formula & space group & case & method & remark & result \\
\hline
TaNbO₅ & Cm, no. 8 & - & DFT-r2SCAN & - & density ρ 4.850 g/cm³; average nearest-neighbor distance 1.861 Å \\
Pb₂ZnCl₆ & I4/mmm, no. 139 & - & PET-OMAD-S (machine-learned potential) & without LO-TO splitting & top zone-centre optical mode 293 cm⁻¹ \\
W2MoS4Se2 & - & sheet, +3% biaxial strain in its plane & HSE03 & - & calculated smallest direct gap 1.795 eV \\
B2NAs & P-6m2 & - & rev-vdW-DF2 & - & direction-averaged hole mass mh (harmonic mean) 0.105 m_0 \\
Ga₂Se₂Te & R3̄m, no. 166 & - & rev-vdW-DF2 & - & DOS within ~0.2 eV of EF 0.301 states/eV per atom \\
PdCd & P6̄m2, no. 187 & at the lattice parameters of AgCd & DFT-PBE & - & elastic tensor component C13 45.11 GPa; elastic tensor component C33 107.7 GPa; elastic tensor component C44 21.07 GPa; Poisson's ratio (Voigt–Reuss–Hill average) 0.341; longitudinal wave speed cL in a polycrystal 3.050 km/s; transverse sound velocity vt of the polycrystalline aggregate 1.500 km/s \\
ordered Hg₀.₅Zn₀.₅S & P3m1, no. 156 & P = 1 GPa & DFT-PBEsol & - & effective mass of electrons 0.07 m_0 \\
Hf3Zr3RuN7 & I4mm & - & PET-OMAD-S (machine-learned potential) & - & volume per atom 11.4 Å³ per atom \\
MgZnHf₂O₆ & R3, no. 146 & biaxially strained by +1% in the (112̄0) plane & DFT-r2SCAN & - & strain-induced change in total energy 2.079 meV per atom; half-trace of the in-plane stress tensor (compression negative) 3.095 GPa \\
CuGaCr2Se6 & R3 & - & DFT-PBEsol & - & a 6.354 Å; lattice parameter c 16.54 Å; density ρ 6.125 g/cm³; average nearest-neighbor distance 2.412 Å; shortest Cr–X distance (X in the first shell) 2.426 Å; maximum distance from Cr to its first-shell neighbors 2.515 Å \\
ordered GeS₀.₂₅Se₀.₇₅ & Pm, no. 6 & - & DFT (LDA) & doubtful: it includes the strain energy of another functional's geometry & E_form -0.24 eV/atom \\
TaWMoS6 & P3m1 & +1.5% biaxial strain in the (0001) plane & DFT (LDA) & - & DOS within ~0.2 eV of EF 0.275 states/eV per atom \\